First-principles data

When Ir2Ni10Cu3Au (space group Pmmm) is calculated with SevenNet-l3i5 (machine-learned potential), the G_VRH is 67.83 GPa, the VRH-averaged elastic modulus E is 182.6 GPa, the highest Γ-point phonon frequency of the simulation cell is 265.6 1/cm, the E_mix (ref. IrNi5Cu2 and IrNi5Au2, both Immm) is 6.597 meV/atom, the Poisson's ratio νH in the Hill approximation is 0.346 and the aggregate compressional wave velocity VP is 4.938 km s⁻¹. We ran HSE06 on indium-site molybdenum (Mo(In)) in thortveitite-type indium germanate (space group C2/m) (1 out of 6) and found that its lattice parameter along the a axis is 6.664 Å, its cell parameter along the b axis is 8.842 Å, its cell length c is 4.929 Å, its mean dopant–neighbour distance over the 6 closest atoms is 2.117 Å and its ΔV/V (per-atom volumes) is -0.597 %. When a neutral vacancy on the carbon sublattice (V(C)) (5-fold site) in Al3DyC3 (space group P63/mmc) (42-atom host supercell) is calculated with HSE06 (remark: doubtful: the cells may be in different spin or electronic states, so their differences needn't come from the stated change), the N(E) within ~0.4 eV of EF is 0.099 states/eV per atom, the spin polarization around the Fermi energy is 5.69 %, the net μ_spin per cell is 30.67 Bohr magnetons and the largest atomic spin magnetic moment is 5.011 Bohr magnetons. When the (001) surface of AgSnMnTe3 (space group P21/m) (9.3 Å film) is calculated with HSE06, the total magnetic moment per atom is 0.67 μB/atom. When a neutral vacancy on the nitrogen sublattice (V(N)) (next to 6 Zr) in TaZr3N4 (space group R-3m) (32-atom host supercell) is calculated with r2SCAN, the N(E) within ~0.4 eV of EF is 0.349 states/eV per atom. We ran HSE06+BSE on orthorhombic lanthanum yttrium oxide (remark: doubtful) and found that its lowest direct exciton binding energy is 0.611 eV, its energy of the lowest optically active exciton is 5.820 eV and its BSE refractive index at 589 nm is 2.083. When InZn2Y8(110) surface (space group C2/m) (thickness t = 14.4 Å) is calculated with PET-MAD-S 1.6 (machine-learned potential), the E_surf is 1.13 J/m2. We ran WC on the (001) surface of LuPO4 (space group I41/a) (11.0 Å film) and found that its VBM depth below vacuum is 7.17 eV. We ran r2SCAN on chromium-site indium (In(Cr)) in rock-salt chromium mononitride (space group Fm-3m) (1 out of 16) (remark: not the ground state; doubtful) and found that its net μ_spin per cell is 42.64 Bohr magnetons. We ran r2SCAN on a neutral Au vacancy (6-fold site) in La3Au8In3 (space group C2/m) (28-atom cell) and found that its mean radial shift ⟨Δr⟩ of the defect's first neighbours (negative if inward) is -0.277 Å and its maximum displacement of a host atom from its unrelaxed position is 0.868 Å. When ordered PbS0.5Te0.5(001) surface (space group C2/m) (thickness t = 14.3 Å) is calculated with HISS, the CBM depth below vacuum is 3.40 eV. When zinc-site lithium (Li(Zn)) (site 1 of 3) in Zn7CaO8 (space group P3m1) (7.14% Li doping) is calculated with r2SCAN, the calculated widest gap in the density of states around EF is 1.834 eV and the calculated energy gap between occupied and unoccupied states is 0.000 eV. When oxygen-site chlorine (Cl(O)) in Bi3Se3O (space group P63/m) (1 out of 4) is calculated with SevenNet-0 (machine-learned potential), the substitution energy E_sub is 0.98 eV. We ran HSE06 on IrScY(10-10) surface (space group P-62m) (thickness t = 18.3 Å) (remark: doubtful: it includes the strain energy of another functional's geometry) and found that its E_surf is 1.13 J/m2. When neutral lanthanum on the iridium site (La(Ir)) (site 3 of 3) in RhIr4La2Ge3 (space group P-4m2) (30-atom host supercell) is calculated with r2SCAN, the mean radial shift ⟨Δr⟩ of the defect's first neighbours (negative if inward) is 0.348 Å and the maximum displacement of a host atom from its unrelaxed position is 0.596 Å. When the (100) surface of HfRuNiSi2 (space group I-4m2) (5.7 Å film) is calculated with LDA (remark: doubtful: it includes the strain energy of another functional's geometry), the E_surf is 2.63 J/m2.